First-principles data

Task: estimate the PBE+D3(BJ) result for PtRhTe4 in No. 12.
Answer: average bond length from Rh to its 6 closest atoms 2.649 Å and average bond length from Pt to its 6 closest atoms 2.694 Å